DFT results

When the reaction Mo(N(CH3)2)4(g) + 8/3 AlH3(N(CH3)3)(g) → Mo(s) + 8/3 AlH2(N(CH3)2)(g) + 8/3 N(CH3)3(g) + HN(CH3)2(g) + 1/2 H2(g) + 1/6 N2(g) + 2/3 CH4(g) is calculated with CCSD(T) with measured sublimation enthalpies, the reaction enthalpy at 298 K is -1.26 eV.
When the reaction Ru(PhEt)(chd)(g) + 2 H2(g) → Ru(s) + C6H6(g) + 4 C2H4(g) (PhEt: ethylbenzene, chd: 1,3-cyclohexadiene) is calculated with ωB97M(2) with measured sublimation enthalpies (remark: the same calculation in ωB97M-V missed its lab check), the reaction enthalpy at 298 K is 1.54 eV.
When the reaction Rh(acac)(CO)2(g) + 3/4 chd(g) → Rh(s) + 5/4 C6H6(g) + 4 CO(g) + 11/4 H2(g) (acac: acetylacetonate, chd: 1,3-cyclohexadiene) is calculated with ωB97M(2) with measured sublimation enthalpies (remark: the same calculation in ωB97M-V missed its lab check), the reaction enthalpy at 298 K is 2.60 eV.